Simulation summary

Si3CGe2 in I-4m2 (-1.2% uniaxial strain along [110]) was studied in DFT (LDA), where its computed band gap equals 0.00 eV.